Simulation summary

RPBE//rev-vdW-DF2 predicts that the reaction HCOOH* → CHOH* + O* on Ir(111) precovered with 7.8 CO per nm² (1.03 nm² cell) (remark: the barrier may be too high, as the path starts above the reactants' lowest state; the layer rearranges into a higher form than its reference, and a lower one may exist) has a transition-state energy referenced to the vapour-phase reactant of 2.40 eV and a transition-state destabilization relative to the clean surface, both energies referenced to the gas (positive = less stable) of 1.30 eV. optB88-vdW//rev-vdW-DF2 gives the reaction CH3OH* → CH3O* + H* on Ru(10-15) precovered with 1.8 acac per nm² (1.69 nm² cell, acac: acetylacetonate) (remark: the same calculation in rev-vdW-DF2 missed its lab check on clean surfaces' barriers; the barrier may be too high, as the path starts above the reactants' lowest state; any barrier to entering the layer is left out) a transition-state energy referenced to the vapour-phase reactant of -0.27 eV. RPBE//rev-vdW-DF2 predicts that the dissociation of adsorbed CH3OH into adsorbed CH3O and H on Mo(321) with 2.4 preadsorbed Cp ligands per nm² (1.67 nm² surface supercell) (remark: the layer has a lower arrangement that the search missed; any barrier to entering the layer is left out) has a transition-state energy referenced to the vapour-phase reactant of 0.57 eV. optB88-vdW//rev-vdW-DF2 gives CH3CH2I* dissociation to CH3CHI* + H* on F/Rh(111) with 9.9 F atoms/nm² (1.01 nm² surface supercell) (remark: the same calculation in rev-vdW-DF2 missed its lab check on clean surfaces' barriers; any barrier to entering the layer is left out) a transition-state energy referenced to the vapour-phase reactant of -0.83 eV.